Q: What does RPBE give for Cu self-diffusion along the Σ3 (111)[1-10] symmetric tilt grain boundary in fcc Cu (remark: the same calculation in r2SCAN missed its lab check)?
A: The migration barrier of the Cu vacancy (along [1-10]) is 0.65 eV, the migration barrier of the Cu vacancy (along [11-2]) is 0.65 eV, the migration barrier of the Cu self-interstitial (along [1-10]) is 0.11 eV and the migration barrier of the Cu self-interstitial (along [11-2]) is 0.11 eV.